Calculated properties

The N_{O}-V_{O} complex in tetragonal HfSiO4 [I41/amd] (charge 0, spin 1/2, about Cs symmetry, nucleus: Hf with 6 O at 2.05 to 2.26 Å and 1 N at 2.11 Å, 3.05 Å from the atom with the most spin) was studied in hybrid DFT (HSE06) (remark: this charge is never the stable one), where its N↑ − N↓ in the atom's Voronoi cell equals 0.034 electrons and its d contribution to the site's PAW-sphere spin magnetisation equals 0.016 electrons.
The Zn_{Si}-Zn_{Si} complex in diamond cubic Si [Fd-3m] (charge +1, spin 1/2, about C2h symmetry, nucleus: Si with 4 Si at 2.35 to 2.36 Å, 3.82 Å from the atom with the most spin, mean of 2 alike) was studied in PBEsol on HSE06 geometries (remark: probably depends on the cell's size; sensitive to the k-mesh), where its N↑ − N↓ in the atom's Voronoi cell equals 0.013 electrons.
The point defect Cu_{Si} in sinoite (Si2N2O) (charge -1, spin 1, about C1 symmetry, nucleus: Si with 1 O at 1.64 Å and 3 N at 1.69 to 1.74 Å, 3.08 Å from the atom with the most spin) was studied in DD-PBE0 on HSE06 geometries, where its N↑ − N↓ in the atom's Voronoi cell equals 0.009 electrons.
Within hybrid DFT (HSE06), the point defect Co_{Si} in 4H-SiC (4H polytype, charge -2, spin 3/2, on the hexagonal site of Si, about C3v symmetry, nucleus: Co with 4 C at 2.02 to 2.03 Å, part of the defect and with the most spin) is found to have a N↑ − N↓ in the atom's Voronoi cell of 2.496 electrons, a PAW-sphere s spin population of the atom of 0.014 electrons, an atomic p spin population ρp (PAW sphere) of 0.105 electrons and a d contribution to the site's PAW-sphere spin magnetisation of 2.281 electrons.
Within hybrid DFT (HSE06), the point defect N_{i} in α-quartz SiO2 (charge 0, spin 1/2, about C1 symmetry, nucleus: Si with 4 O at 1.61 Å, 4.23 Å from the atom with the most spin) is found to have a N↑ − N↓ in the atom's Voronoi cell of 0.000 electrons.
Within hybrid DFT (HSE06), the V_{Ge}-F_{i} complex in zinc-blende SiGe (an ordered alloy, charge -2, spin 1/2, about Cs symmetry, nucleus: Si with 4 Ge at 2.40 Å, 6.13 Å from the atom with the most spin, mean of 2 alike) is found to have a N↑ − N↓ in the atom's Voronoi cell of 0.011 electrons, a PAW-sphere s spin population of the atom of 0.001 electrons and an atomic p spin population ρp (PAW sphere) of 0.004 electrons.
The C_{N}-P_{Si} complex in β-Si3N4 (charge -1, spin 1/2, on the N site with 3 Si at a mean 1.74 Å, about Cs symmetry, nucleus: Si with 4 N at 1.74 to 1.77 Å, 3.02 Å from the atom with the most spin) was studied in hybrid DFT (HSE06) (remark: this charge is never the stable one), where its N↑ − N↓ in the atom's Voronoi cell equals 0.008 electrons, its PAW-sphere s spin population of the atom equals 0.003 electrons and its atomic p spin population ρp (PAW sphere) equals 0.003 electrons.
The point defect Au_{i} in monoclinic HfO2 (charge 0, spin 1/2, about C1 symmetry, nucleus: Au with 3 O at 2.17 to 2.35 Å and 4 Hf at 2.59 to 2.81 Å, part of the defect and with the most spin) was studied in PBEsol on HSE06 geometries (remark: this charge is never the stable one), where its N↑ − N↓ in the atom's Voronoi cell equals 0.269 electrons.
Ga on Sn's site in rutile SnO2 [P42/mnm] (charge 0, spin 1/2, about C2v symmetry, nucleus: Sn with 6 O at 2.05 to 2.08 Å, 4.19 Å from the atom with the most spin, mean of 4 alike) was studied in DD-PBE0 on HSE06 geometries, where its N↑ − N↓ in the atom's Voronoi cell equals 0.000 electrons.
A vacancy of O next to a vacancy of O in hexagonal La2O3 [P-3m1] (charge -2, spin 1, on the O site with 6 La at a mean 2.73 Å and the O site with 4 La at a mean 2.39 Å, about Cs symmetry, nucleus: La with 5 O at 2.35 to 2.88 Å, 3.81 Å from the atom with the most spin, mean of 2 alike) was studied in hybrid DFT (HSE06), where its N↑ − N↓ in the atom's Voronoi cell equals 0.170 electrons, its PAW-sphere s spin population of the atom equals 0.001 electrons, its atomic p spin population ρp (PAW sphere) equals 0.006 electrons, its d contribution to the site's PAW-sphere spin magnetisation equals 0.060 electrons and its f-orbital spin population in the atom's PAW sphere equals 0.008 electrons.
The V_{Hf}-V_{O} complex in monoclinic ZrHfO4 [Pc] (polar orthorhombic phase, Hf and Zr in alternate (001) planes, charge -3, spin 1/2, on the O site with 2 Hf and 1 Zr at a mean 2.11 Å, about C1 symmetry, nucleus: Hf with 6 O at 2.02 to 2.23 Å, 3.54 Å from the atom with the most spin) was studied in hybrid DFT (HSE06), where its N↑ − N↓ in the atom's Voronoi cell equals 0.199 electrons, its PAW-sphere s spin population of the atom equals 0.003 electrons, its atomic p spin population ρp (PAW sphere) equals 0.006 electrons and its d contribution to the site's PAW-sphere spin magnetisation equals 0.077 electrons.